LaEuCoH<sub>6</sub> (space group F-43m) by r2SCAN+U -> average spin moment per Eu atom including induced moments 7.12 μ_B, average spin moment per Co atom including induced moments 1.87 μ_B